DFT results

amorphous InGaZnO₄ (a-InGaZnO₄), O atom (bonded to 1 Ga and 3 Zn; 2.66 Å from the defect) at an O vacancy (charge 0; the missing O was bonded to 2 In and 1 Zn; nearest metals Zn at 1.7 Å, In at 1.8 Å, In at 2.2 Å, Zn at 2.7 Å and Zn at 3.1 Å) by HSE06 on r²SCAN geometries (remark: such values missed their lab check; a learned potential made the glass) → electric quadrupole coupling constant C_Q of the O-17 nucleus 1.85 MHz